Simulation summary

[DFT (r2SCAN)] (116) titanium disilicide surface (I4₁/amd) (remark: on (116), next to Si and Ti): DFT-r2SCAN energy of side-by-side H₂ dissociation products = -0.63 eV
[DFT (r2SCAN)] (100) CuGe₂Ni₇Si₂ surface (Pm) (remark: on the Cu side of (100), next to Cu, Ni and Si): DFT-r2SCAN energy of side-by-side H₂ dissociation products = -0.58 eV
[DFT (r2SCAN)] (102) Bi₂CoIrSe₂ surface (P2₁) (remark: on (102), next to Ir): DFT-r2SCAN energy of side-by-side H₂ dissociation products = -0.67 eV
[DFT (r2SCAN)] (201) Mg₃Ni₂ surface (P4/mbm) (remark: on (201), next to Ni): DFT-r2SCAN energy of side-by-side H₂ dissociation products = -1.55 eV
[DFT (r2SCAN)] (110) Pb₃SnTe₄ surface (Pm-3m) (remark: on (110), next to Pb, Sn and Te): DFT-r2SCAN energy of side-by-side H₂ dissociation products = 1.38 eV
[DFT (r2SCAN)] Ca5Tc6O24 (C2), (010) surface (remark: on the first side of (010), next to Ca, O and Tc): DFT-r2SCAN energy of side-by-side H₂ dissociation products = 0.80 eV
[DFT (r2SCAN)] (0001) C₄In₄Zr₅ surface (P-3m1) (remark: on (0001), nearest to In): DFT-r2SCAN energy of side-by-side H₂ dissociation products = 1.11 eV
[DFT (r2SCAN)] (211) CoFeSi₂ surface (Fm-3m) (remark: on (211), next to Co and Si): DFT-r2SCAN energy of side-by-side H₂ dissociation products = -0.46 eV
[DFT (r2SCAN)] (210) scandium monocarbide surface (Pnma) (remark: on (210), next to Sc): DFT-r2SCAN energy of side-by-side H₂ dissociation products = -2.37 eV
[DFT (r2SCAN)] Rh8Zn6Te (P4/mmm), (001) surface (remark: on (001), next to Rh): DFT-r2SCAN energy of side-by-side H₂ dissociation products = -1.31 eV
[DFT (r2SCAN)] (101) BaLaNO₃Si surface (Pnma) (remark: on (101), next to Ba, La and N): DFT-r2SCAN energy of side-by-side H₂ dissociation products = -1.34 eV
[DFT (r2SCAN)] (010) AgAuPdZr surface (Pmn2₁) (remark: on (010), nearest to Au): DFT-r2SCAN energy of side-by-side H₂ dissociation products = -0.42 eV
[DFT (r2SCAN)] (112) Cu₂Ni₂SnZn₃ surface (P-4m2) (remark: on (112), next to Cu, Ni and Zn): DFT-r2SCAN energy of side-by-side H₂ dissociation products = -0.55 eV
[DFT (r2SCAN)] Ag2CdSnTe3S (Cm), (010) surface (remark: on (010), next to Ag, Cd and Te): DFT-r2SCAN energy of side-by-side H₂ dissociation products = 0.44 eV
[DFT (r2SCAN)] (01-14) AuLa₆Te₅ surface (P-3m1) (remark: on (01−14), next to Au and La): DFT-r2SCAN energy of side-by-side H₂ dissociation products = -0.64 eV
[DFT (r2SCAN)] (11-1) Co₂Ga₄GeZn surface (P2) (remark: on the ZnGa2 side of (11−1), next to Co): DFT-r2SCAN energy of side-by-side H₂ dissociation products = -0.30 eV
[DFT (r2SCAN)] (0001) Ba₆O₁₈Ta₅ surface (R-3m) (remark: on (0001), next to O and Ta): DFT-r2SCAN energy of side-by-side H₂ dissociation products = 1.90 eV
[DFT (r2SCAN)] (103) Ca₂Na₃O₆Sb surface (Fddd) (remark: on (103), nearest to Ca and O): DFT-r2SCAN energy of side-by-side H₂ dissociation products = -0.25 eV
[DFT (r2SCAN)] (010) O₄Sr₂Th surface (Pbam) (remark: on (010), next to O, Sr and Th): DFT-r2SCAN energy of side-by-side H₂ dissociation products = -0.43 eV
[DFT (r2SCAN)] (010) GaNbSi surface (Cmcm) (remark: on (010), next to Nb and Si): DFT-r2SCAN energy of side-by-side H₂ dissociation products = 0.32 eV
[DFT (r2SCAN)] (011) As₂GaGeRh₄ surface (Pm) (remark: on the As side of (011), next to Rh): DFT-r2SCAN energy of side-by-side H₂ dissociation products = -0.30 eV
[DFT (r2SCAN)] (001) Bi₂K₆O surface (Amm2) (remark: on the first side of (001), next to K and O): DFT-r2SCAN energy of side-by-side H₂ dissociation products = -0.92 eV
[DFT (r2SCAN)] Sr2LaTaO6 (P21/c), (100) surface (remark: on (100), next to La and O): DFT-r2SCAN energy of side-by-side H₂ dissociation products = -0.28 eV
[DFT (r2SCAN)] (010) orthorhombic copper germanium selenide surface (remark: on (010), next to Se): DFT-r2SCAN energy of side-by-side H₂ dissociation products = 0.88 eV